Compound  Space group  System  Functional  Average volume per atom [Å3/atom]
ordered Sn$_{0.5}$Ge$_{0.5}$  I-4m2, #119  -1% biaxial strain in the (110) plane  GFN1-xTB (tight binding)  19.8
PbSn$_{4}$S$_{5}$  I4/mmm, #139  +1% uniaxial strain along [001]  MACE-MPA-0 (machine-learned potential)  25.7
InAlAsSb  Pmm2, #25  -1% biaxial strain in the (001) plane  PBE  29.2
GeSiO4  P21  -2.4% biaxial strain in the (100) plane  PET-OMat-S (machine-learned potential)  14.8